Calculated properties

Q: What does r2SCAN+U give for KCe2Br6 (C2/m)?
A: The E_f is -2.1 eV per atom.

Task: estimate the r2SCAN+U+rVV10 result for Rb6Mn2CrCl12 (I4/mmm).
Answer: E_f -2.0 eV per atom

Q: What does r²SCAN give for CoRhSn4 (C2/c)?
A: The E_f is -0.1 eV per atom.

Q: What does r2SCAN+rVV10 give for barium titanium trisulfide (BaTiS3) (P21/m)?
A: The E_f is -1.9 eV per atom.

Task: estimate the r²SCAN result for CaLa (Pmmn).
Answer: E_f 0.0 eV per atom

Q: What does r²SCAN give for Y2RhP (Amm2)?
A: The E_f is -1.3 eV per atom.

Q: What does r²SCAN give for RbK2PrV2O8 (P-3m1)?
A: The E_f is -2.7 eV per atom.

Q: What does r2SCAN+rVV10 give for NaAgCdSe2 (P3m1)?
A: The E_f is -0.7 eV per atom.

Task: estimate the r²SCAN result for CaLaAu (P-62m).
Answer: E_f -0.6 eV per atom

Task: estimate the r²SCAN result for NiRuSn4 (I4/mcm).
Answer: E_f -0.1 eV per atom

Q: What does r2SCAN+rVV10 give for C4H22Cl3O10Pr (P-1)?
A: The E_f is -1.0 eV per atom.

Q: What does r²SCAN give for IrSb2 (Pnnm)?
A: The E_f is -0.4 eV per atom.